Calculated properties

At the HSE06 hybrid DFT level, the (1 1 0) facet of MgCa$_{5}$ [P4/mmm, tetragonal] (slab thickness = 8.4 Å) shows a density of states within about 0.2 eV of the Fermi level of 0.822 states/eV per atom.
At the HSE06 hybrid DFT level, the (101) surface of Y5Sc4In4 [I4/m] (13.2 Å film) shows a density of states within about 0.2 eV of the Fermi level of 0.617 states/eV per atom.
According to r2SCAN meta-GGA, the (010) surface of Zr2CoSi2 [C2/m] (7.7 Å film) has a density of states within about 0.2 eV of the Fermi level of 0.844 states/eV per atom.
According to DFT (PBEsol), the (010) surface of Mn2B [Fddd] (3.5 Å film) (remark: doubtful) has a density of states within about 0.2 eV of the Fermi level of 0.870 states/eV per atom, a spin polarisation near the Fermi level of 6.83 % and a largest spin moment on one atom of 2.830 μB.
According to DFT (PBEsol), the (1 0 0) facet of Sc$_{4}$CS$_{3}$ [I4/mmm, tetragonal] (slab thickness = 10.1 Å) has a density of states within about 0.2 eV of the Fermi level of 0.330 states/eV per atom.
According to HSE06 hybrid DFT, Mn2RuSn [F-43m] has a density of states within about 0.2 eV of the Fermi level of 0.199 states/eV per atom, a spin polarisation near the Fermi level of 83.41 % and a largest spin moment on one atom of 4.032 μB.
According to HSE06 hybrid DFT, the (0 1 0) facet of Sc$_{6}$Se$_{5}$S [C2/m, monoclinic] (slab thickness = 17.1 Å) has a density of states within about 0.2 eV of the Fermi level of 0.141 states/eV per atom.
At the r2SCAN meta-GGA level, Sc4S [R-3m] shows a density of states within about 0.2 eV of the Fermi level of 1.237 states/eV per atom.
At the MS-PBEl level, CuBa$_{2}$O$_{3}$ [Immm, orthorhombic] shows a density of states within about 0.2 eV of the Fermi level of 0.113 states/eV per atom.
At the DFT (PBEsol) level, a (100) film of ZrPd2Cu (about 8 Å thick ({110} on the underlying tetragonal axes), with Au for the outermost Cu) shows a density of states within about 0.2 eV of the Fermi level of 0.827 states/eV per atom.
According to HSEsol, the (11-20) surface of Co3PtNi2 [P3m1] (5.1 Å film) (remark: doubtful: the run may have ended in a false, metastable or unconverged electronic or spin state) has a density of states within about 0.2 eV of the Fermi level of 0.221 states/eV per atom and a spin polarisation near the Fermi level of 20.04 %.
At the HLE17 level, the (11$\bar{2}$0) facet of Ga$_{2}$Ir$_{2}$ScMg [P$\bar{3}$m1, trigonal] (slab thickness = 8.7 Å) (remark: doubtful) shows a density of states within about 0.2 eV of the Fermi level of 0.495 states/eV per atom.